Calculated properties

crystal, case, method, remark, outward kinetic energy left to the HfF4 once it has escaped (estimated after a recoil of 11.56 eV) [eV], outward kinetic energy left to the HfF4 once it has escaped (estimated after a recoil of 19.27 eV) [eV], outward kinetic energy left to the HfF4 once it has escaped (estimated after a recoil of 32.11 eV) [eV]
clean amorphous HfO2 after replacing O with 2 F at 7.5 nm⁻², "recoil ejection of HfF from the surface, HfF launched as a whole along the outward normal, its Hf having 6 bonds to surface F and lying 1.82 Å below the outermost atom, 1.19 nm² surface cell, T = 0 K", r2SCAN molecular dynamics, not checked against measurements; a learned potential made the glass, 2.88, 9.20, 18.78